Ni2AuIn4 in R-3m, (10-11) surface, 7.2 Å film / r²SCAN / E_vac − E_F 4.11 eV
InGaAs2(010) slab in Amm2, film thickness 8.2 Å / HSE / E_vac − E_F 4.48 eV
Ti5In2Sn(100) slab in I4/mmm, film thickness 4.1 Å / GGA-PBEsol / E_vac − E_F 4.20 eV
Ta4Mo in I4/mmm, (101) surface, 9.5 Å film / r²SCAN / E_vac − E_F 3.67 eV
SrMg2Zn2In2 in R-3m, (11-20) surface, 6.9 Å film / GGA-PBEsol / E_vac − E_F 3.77 eV
SrNi2Ge2(101) slab in I4/mmm, film thickness 7.6 Å / vdW-DF2 / E_vac − E_F 4.41 eV
Ca2ZnGa6(110) slab in C2/m, film thickness 10.1 Å / HSE (remark: doubtful: the cells may differ in a second way, such as a distortion that only some of them made, so their differences needn't come from the stated change) / E_vac − E_F 3.22 eV
Nb2WS4Se2 in Cm, nanosheet, 1-layer-thick film / HISS+SOC (remark: doubtful) / E_vac − E_F 6.30 eV
FeRh5Ga4(110) slab in P4/mmm, film thickness 8.4 Å / AM05 / E_vac − E_F 4.66 eV
Ca4AuSnN2(110) slab in Amm2, film thickness 7.1 Å / r²SCAN / E_vac − E_F 3.39 eV
Co2AgAl4(11-20) slab in R3m, film thickness 5.6 Å / GGA-PBEsol / E_vac − E_F 4.27 eV
Ti4MoC4(100) slab in I4/m, film thickness 6.8 Å / r²SCAN / E_vac − E_F 3.79 eV